Compound & Case & Method & Remark & lg(k/s⁻¹) for the reaction starting from the adsorbed state, 400 °C \\
\hline
a-SiO$_{2}$ slab with 4.1 surface OH per nm² & reaction [C2F3O2]* + MoO2Cl2 → Cl* + [C2F3O2]MoO2Cl at a full inhibitor layer of CF3COOH (bound by CF3COOH + OH* → C2O2F3* + H2O; 3.4 per nm²), 1.45 nm² supercell, gas pressure 10 Pa & transition-state theory on rev-vdW-DF2//r2SCAN+rVV10 & not checked against measurements; one patch of a glass that a learned potential made; the slab has a lower form; with estimated vibrations & -1.4 \\